Crystal, Space group, Method, Remark, Result, expt.
Mg2O5S, C2/m, AFQMC on cohesion (against r2SCAN), -, AFQMC correction to the cohesive energy -0.06 eV atom⁻¹, -
Fe2GaAl intermetallic, Pmmm, DFT (r2SCAN), -, formation enthalpy -0.1 eV atom⁻¹, -
cerium nickel bismuth hydride (CeNiBiH2), P63/mmc, DFT (r2SCAN), the magnetic order is undecided, magnetic moment per atom 0.0 μB/atom, -
O9Ta2Te2, P21/c, DFT (r2SCAN), -, magnetic moment per atom 0.0 μB/atom, -
P2Se6Zr, P42/m, DFT (r2SCAN), -, atomic volume 28 Å^3/atom, -
manganese cobalt ruthenium arsenide (Mn3Co2RuAs3), Amm2, "PBEsol+DMFT at 600 K with a fixed double counting, paramagnetic", -, DMFT-calculated electronic gap of the paramagnet 0.0 eV; largest instantaneous local magnetic moment along one axis from DMFT 3.56 μ_B; largest dynamically screened local magnetic moment along a single axis in the paramagnetic phase (DMFT) 3.38 μ_B, -
barium titanium oxide (Ba3Ti4O9), R-3m, hybrid DFT (HSE06), -, calculated direct band gap 1.64 eV; density 5.80 g/cm³; energy above the lowest-energy combination of other phases 60 meV atom⁻¹, -
VCr3, Fm-3m, DFT (r2SCAN), -, density 6.70 g/cm³; energy above the lowest-energy combination of other phases 37 meV atom⁻¹; atomization energy per atom 3.75 eV atom⁻¹; Fermi-level density of states 0.61 per eV per atom, -
MgO3Se, Pnma, DFT (r2SCAN), -, formation enthalpy -1.8 eV atom⁻¹, MgO3Se (amorphous): formation enthalpy = -892.22 kJ/mol (298 K)
AlCa3Fe3NaO24Si8, P1, derived from the RPA on the spins' coupling (on r2SCAN+U's orbitals), too small to rank the orders, magnitude of the RPA energy difference between FM and the most stable non-FM spin configuration 0.4 meV per magnetic atom, -
B2Fe6Si, Immm, "PBEsol+DMFT at 600 K with a fixed double counting, paramagnetic", -, DMFT-calculated electronic gap of the paramagnet 0.0 eV; DMFT quasiparticle mass enhancement m*/mb 2.36; DMFT-calculated electronic heat capacity coefficient per f.u. 91.7 mJ/(mol K²); largest instantaneous local magnetic moment along one axis from DMFT 2.08 μ_B; largest dynamically screened local magnetic moment along a single axis in the paramagnetic phase (DMFT) 1.23 μ_B, -
KHCO2, Cmcm, "diffusion Monte Carlo on cohesion (with LDA's fixed nodes, against r2SCAN)", -, DMC correction to E_coh -0.03 eV atom⁻¹, -